DFT results

Ba$_2$Mg$_{16}$Al [R3m, rhombohedral]
functional: r2SCAN
E$_f$: -0.07 eV per atom

TlCaVCl6 [P312]
functional: r2SCAN+U+rVV10
E$_f$: -1.81 eV per atom

Ra4Ce3O10 [I4/mmm]
functional: r2SCAN
E$_f$: -3.27 eV per atom

MnAu6Sn [P4/mmm]
functional: r2SCAN
E$_f$: -0.08 eV per atom